Calculated properties

bond cleavage in HCOOH* to yield CHOH* and O* on Ru(0001) with an acetylacetonate adlayer of 2.5 ligands nm⁻², 1.59 nm² cell, acac: acetylacetonate / harmonic transition-state theory on optB88-vdW//rev-vdW-DF2 (remark: the same calculation in rev-vdW-DF2 missed its lab check on clean surfaces' barriers; any barrier to entering the layer is left out) / base-10 logarithm of the reaction probability per incident gas molecule at 300 °C, if not blocked by the layer -4.9